compound	symmetry	system	method	remark	result
Cs$_{2}$LiAlAs$_{2}$	Ibam	-	optB86b-vdW	-	magnetic moment 0.00 μB per atom
K2HfO3	Pnma	interstitial He	r2SCAN	in a cell of 24 atoms	He–host binding energy for a single guest atom -0.54 eV; relaxation volume of one He interstitial 8.3 Å3
BaNiAl$_{4}$Si$_{2}$	R$\bar{3}$m	-	r2SCAN	-	ΔE$_{f}$ -0.37 eV/atom
HgZn$_{3}$Ge$_{4}$I$_{16}$	Pm	-	r2SCAN	-	ΔE$_{f}$ -0.46 eV/atom